Relaxed structures from a DFT study of Pt(MeCp)Me3 adsorbed on Ru(0001), with a quarter layer of O in hcp hollows (2×2)

They can include metastable forms and reference structures, such as a clean host or a free molecule. Learned potentials proposed many of the starting structures, and made any amorphous part.

A slab (C9H16O4PtRu64), relaxed in r2SCAN+rVV10 with the first 32 atoms held:
94
Lattice="10.788 0 0 -5.394 9.3427 0 0 0 28" pbc="T T F"
Ru 0 1.557 5
Ru 2.697 1.557 5
Ru 5.394 1.557 5
Ru 8.091 1.557 5
Ru -1.349 3.893 5
Ru 1.349 3.893 5
Ru 4.045 3.893 5
Ru 6.743 3.893 5
Ru -2.697 6.229 5
Ru 0 6.229 5
Ru 2.697 6.229 5
Ru 5.394 6.229 5
Ru -4.045 8.564 5
Ru -1.349 8.564 5
Ru 1.349 8.564 5
Ru 4.045 8.564 5
Ru 1.349 0.779 7.126
Ru 4.045 0.779 7.126
Ru 6.743 0.779 7.126
Ru 9.44 0.779 7.126
Ru 0 3.114 7.126
Ru 2.697 3.114 7.126
Ru 5.394 3.114 7.126
Ru 8.091 3.114 7.126
Ru -1.349 5.45 7.126
Ru 1.349 5.45 7.126
Ru 4.045 5.45 7.126
Ru 6.743 5.45 7.126
Ru -2.697 7.786 7.126
Ru 0 7.786 7.126
Ru 2.697 7.786 7.126
Ru 5.394 7.786 7.126
Ru 0.004 1.55 9.203
Ru 5.418 1.562 9.195
Ru -2.692 6.224 9.202
Ru 2.705 6.222 9.214
Ru 2.698 1.526 9.261
Ru 8.099 1.527 9.266
Ru -1.327 3.899 9.257
Ru 1.33 3.904 9.26
Ru 4.073 3.904 9.273
Ru 6.72 3.905 9.264
Ru 0.006 6.198 9.262
Ru 5.395 6.227 9.296
Ru -4.029 8.562 9.315
Ru -1.376 8.568 9.265
Ru 1.378 8.564 9.276
Ru 4.034 8.566 9.273
Ru 6.843 0.732 11.344
Ru 9.37 0.741 11.343
Ru 4.041 0.772 11.305
Ru 2.697 3.093 11.295
Ru 8.089 3.109 11.26
Ru -0.015 3.206 11.326
Ru 5.411 3.212 11.35
Ru -1.267 5.383 11.329
Ru 1.263 5.394 11.336
Ru 6.675 5.4 11.34
Ru -0.013 7.788 11.293
Ru 1.453 0.732 11.392
Ru 4.124 5.391 11.354
Ru -2.681 7.887 11.402
Ru 2.691 7.867 11.358
Ru 5.403 7.799 11.451
O -0.031 1.603 12.462
O 5.476 1.592 12.499
O -2.668 6.148 12.476
O 2.665 6.169 12.479
H 2.034 2.988 13.046
H -0.518 7.308 13.086
Pt 3.001 0.183 13.59
H 6.057 6.434 13.722
H 3.678 7.434 13.702
C 5.88 7.502 13.7
C 2.572 2.297 13.783
C 4.57 8.041 13.764
C -0.897 8.021 13.885
H 8.604 1.456 14.073
H 3.521 2.76 14.058
H -0.029 8.552 14.276
C -4.038 8.372 14.539
H 1.852 2.436 14.593
H -1.239 7.275 14.61
C 4.597 9.243 14.576
C 8.811 0.749 14.887
H 7.908 0.144 15.007
C 0.47 0.043 15.072
H -3.374 7.835 15.211
H 4.63 1.105 15.463
C 3.668 0.601 15.56
H 0.775 0.812 15.769
H 8.971 1.329 15.796
H 2.965 1.252 16.077
H -1.603 9.015 16.117

A slab (C9H16O4PtRu64), relaxed in r2SCAN+rVV10 with the first 32 atoms held:
94
Lattice="10.788 0 0 -5.394 9.3427 0 0 0 28" pbc="T T F"
Ru 0 1.557 5
Ru 2.697 1.557 5
Ru 5.394 1.557 5
Ru 8.091 1.557 5
Ru -1.349 3.893 5
Ru 1.349 3.893 5
Ru 4.045 3.893 5
Ru 6.743 3.893 5
Ru -2.697 6.229 5
Ru 0 6.229 5
Ru 2.697 6.229 5
Ru 5.394 6.229 5
Ru -4.045 8.564 5
Ru -1.349 8.564 5
Ru 1.349 8.564 5
Ru 4.045 8.564 5
Ru 1.349 0.779 7.126
Ru 4.045 0.779 7.126
Ru 6.743 0.779 7.126
Ru 9.44 0.779 7.126
Ru 0 3.114 7.126
Ru 2.697 3.114 7.126
Ru 5.394 3.114 7.126
Ru 8.091 3.114 7.126
Ru -1.349 5.45 7.126
Ru 1.349 5.45 7.126
Ru 4.045 5.45 7.126
Ru 6.743 5.45 7.126
Ru -2.697 7.786 7.126
Ru 0 7.786 7.126
Ru 2.697 7.786 7.126
Ru 5.394 7.786 7.126
Ru 0.011 1.553 9.217
Ru 5.399 1.553 9.214
Ru -2.693 6.23 9.218
Ru 2.703 6.222 9.217
Ru 2.7 1.53 9.273
Ru 8.101 1.528 9.261
Ru -1.315 3.91 9.266
Ru 1.327 3.902 9.27
Ru 4.072 3.907 9.269
Ru 6.718 3.909 9.257
Ru -0.001 6.209 9.267
Ru 5.392 6.201 9.265
Ru -4.018 8.575 9.273
Ru -1.364 8.568 9.265
Ru 1.364 8.568 9.272
Ru 4.029 8.575 9.265
Ru 3.966 0.744 11.349
Ru 6.837 0.734 11.336
Ru 9.377 0.719 11.341
Ru 2.7 3.115 11.27
Ru 8.089 3.118 11.277
Ru 5.382 3.215 11.341
Ru 6.663 5.42 11.346
Ru -0.009 7.782 11.328
Ru 5.401 7.782 11.267
Ru 2.713 7.873 11.346
Ru 1.44 0.723 11.367
Ru 0.014 3.209 11.363
Ru -1.271 5.403 11.361
Ru 1.289 5.407 11.352
Ru 4.133 5.404 11.366
Ru -2.707 7.858 11.378
O 0.013 1.554 12.488
O 5.425 1.582 12.463
O 2.71 6.229 12.5
O -2.713 6.164 12.605
H 7.355 3.391 13.024
H 8.921 2.409 13.457
C 0.057 7.91 13.53
H 1.035 8.414 13.517
C 8.218 3.193 13.739
H 4.085 0.354 13.837
C -1.031 8.691 14.124
Pt -1.611 4.947 14.172
H 0.992 6.054 14.381
C 0.123 6.697 14.363
H 7.641 2.793 14.578
H -0.004 3.014 14.79
H 6.735 5.225 14.963
C -1.596 8.029 15.173
C -0.472 3.789 15.4
C -0.84 6.803 15.37
C 7.636 5.077 15.563
H -3.679 7.998 15.689
H 2.489 0.226 15.852
H 0.299 4.403 15.868
C -2.751 8.498 15.987
H 7.565 4.151 16.129
H -1.081 3.317 16.173
H -2.998 5.913 16.235
H -0.816 6.273 16.313
H -2.605 8.3 17.052

A slab (C9H16O4PtRu64), relaxed in rev-vdW-DF2 with the first 32 atoms held:
94
Lattice="10.8452 0 0 -5.4226 9.3922 0 0 0 28.1484" pbc="T T F"
Ru 0 1.565 5.027
Ru 2.711 1.565 5.027
Ru 5.423 1.565 5.027
Ru 8.134 1.565 5.027
Ru -1.356 3.914 5.027
Ru 1.356 3.914 5.027
Ru 4.066 3.914 5.027
Ru 6.779 3.914 5.027
Ru -2.711 6.262 5.027
Ru 0 6.262 5.027
Ru 2.711 6.262 5.027
Ru 5.423 6.262 5.027
Ru -4.066 8.609 5.027
Ru -1.356 8.609 5.027
Ru 1.356 8.609 5.027
Ru 4.066 8.609 5.027
Ru 1.356 0.783 7.164
Ru 4.066 0.783 7.164
Ru 6.779 0.783 7.164
Ru 9.49 0.783 7.164
Ru 0 3.131 7.164
Ru 2.711 3.131 7.164
Ru 5.423 3.131 7.164
Ru 8.134 3.131 7.164
Ru -1.356 5.479 7.164
Ru 1.356 5.479 7.164
Ru 4.066 5.479 7.164
Ru 6.779 5.479 7.164
Ru -2.711 7.827 7.164
Ru 0 7.827 7.164
Ru 2.711 7.827 7.164
Ru 5.423 7.827 7.164
Ru 5.445 1.57 9.245
Ru 2.712 1.535 9.31
Ru 8.141 1.537 9.312
Ru 0.003 1.558 9.253
Ru -1.334 3.92 9.305
Ru 1.338 3.923 9.307
Ru 4.093 3.924 9.32
Ru 6.757 3.926 9.311
Ru 0.005 6.232 9.309
Ru -2.707 6.258 9.254
Ru 2.719 6.255 9.263
Ru 5.423 6.262 9.343
Ru -1.384 8.614 9.313
Ru 1.384 8.61 9.322
Ru 4.057 8.61 9.32
Ru -4.052 8.608 9.362
Ru 8.133 3.126 11.321
Ru 6.878 0.737 11.403
Ru 9.422 0.748 11.399
Ru 4.064 0.776 11.367
Ru 2.712 3.11 11.356
Ru -0.017 3.219 11.387
Ru 5.44 3.227 11.408
Ru -1.275 5.414 11.39
Ru 1.272 5.424 11.395
Ru 4.144 5.422 11.413
Ru 6.714 5.43 11.399
Ru -0.01 7.83 11.35
Ru 2.704 7.905 11.414
Ru 1.456 0.737 11.453
Ru 5.43 7.84 11.521
Ru -2.696 7.926 11.461
O -0.036 1.61 12.535
O -2.679 6.181 12.543
O 2.678 6.204 12.546
O 5.507 1.601 12.564
H 2.044 3.008 13.111
H -0.518 7.38 13.165
Pt 3.01 0.189 13.662
H 6.135 6.472 13.801
H 3.723 7.417 13.783
C 5.931 7.543 13.782
C 4.605 8.052 13.844
C 2.584 2.313 13.857
C -0.918 8.071 13.984
H 8.455 1.242 14.098
H 3.534 2.783 14.145
H -0.049 8.593 14.406
C -4.062 8.437 14.622
H 1.845 2.442 14.664
H -1.287 7.305 14.686
C 4.602 9.262 14.654
C 8.816 0.679 14.98
C 0.449 0.049 15.146
H 7.98 0.033 15.295
H -3.402 7.907 15.317
H 4.638 1.138 15.549
C 3.674 0.619 15.646
H 0.737 0.835 15.844
H 9.024 1.402 15.78
H 2.955 1.267 16.162
H -1.618 9.078 16.207

A slab (C9H16O4PtRu64), relaxed in vdW-DF2 with the first 32 atoms held:
94
Lattice="11.1785 0 0 -5.5893 9.6809 0 0 0 29.0136" pbc="T T F"
Ru 0 1.613 5.181
Ru 2.795 1.613 5.181
Ru 5.589 1.613 5.181
Ru 8.384 1.613 5.181
Ru -1.398 4.034 5.181
Ru 1.398 4.034 5.181
Ru 4.191 4.034 5.181
Ru 6.987 4.034 5.181
Ru -2.795 6.455 5.181
Ru 0 6.455 5.181
Ru 2.795 6.455 5.181
Ru 5.589 6.455 5.181
Ru -4.191 8.874 5.181
Ru -1.398 8.874 5.181
Ru 1.398 8.874 5.181
Ru 4.191 8.874 5.181
Ru 1.398 0.807 7.384
Ru 4.191 0.807 7.384
Ru 6.987 0.807 7.384
Ru 9.782 0.807 7.384
Ru 0 3.227 7.384
Ru 2.795 3.227 7.384
Ru 5.589 3.227 7.384
Ru 8.384 3.227 7.384
Ru -1.398 5.647 7.384
Ru 1.398 5.647 7.384
Ru 4.191 5.647 7.384
Ru 6.987 5.647 7.384
Ru -2.795 8.068 7.384
Ru 0 8.068 7.384
Ru 2.795 8.068 7.384
Ru 5.589 8.068 7.384
Ru 0.003 1.609 9.532
Ru 5.603 1.614 9.527
Ru 2.799 6.449 9.538
Ru -2.79 6.451 9.533
Ru 2.798 1.571 9.609
Ru 8.39 1.578 9.6
Ru -1.371 4.044 9.595
Ru 4.222 4.049 9.608
Ru 6.957 4.049 9.595
Ru 1.369 4.052 9.594
Ru 0.006 6.417 9.597
Ru 5.59 6.444 9.629
Ru -1.436 8.891 9.61
Ru 1.429 8.881 9.607
Ru 4.178 8.879 9.62
Ru -4.165 8.881 9.654
Ru 2.792 3.224 11.67
Ru 8.379 3.225 11.656
Ru -0.019 3.327 11.743
Ru -1.307 5.577 11.748
Ru 6.905 5.586 11.749
Ru -0.003 8.066 11.671
Ru 1.51 0.751 11.823
Ru 4.166 0.789 11.769
Ru 7.095 0.755 11.762
Ru 9.692 0.764 11.756
Ru 5.602 3.336 11.763
Ru 1.298 5.59 11.756
Ru 4.285 5.585 11.767
Ru 5.593 8.08 11.794
Ru -2.781 8.186 11.826
Ru 2.782 8.165 11.76
O -0.045 1.643 12.886
O 5.676 1.654 12.922
O -2.783 6.379 12.884
O 2.775 6.423 12.887
H 2.219 2.954 13.595
H -0.573 7.79 13.708
Pt 3.073 0.189 14.206
H 6.442 6.833 14.31
H 3.924 7.645 14.333
C 2.567 2.348 14.464
C 6.109 7.836 14.518
C -1.086 8.216 14.594
C 4.779 8.252 14.584
H 8.689 1.125 14.731
H 3.477 2.811 14.842
H -1.582 7.374 15.079
H 1.746 2.456 15.172
H -0.305 8.635 15.226
C -4.257 8.79 15.318
C 4.698 9.494 15.352
C 9.02 0.577 15.621
C 0.37 0.099 15.814
H 2.613 9.585 15.897
H -3.577 8.326 16.025
H 4.724 1.133 16.117
C 3.758 0.644 16.239
H 9.161 1.302 16.425
H 0.623 0.927 16.459
H 3.047 1.307 16.725
H -1.728 9.399 16.799
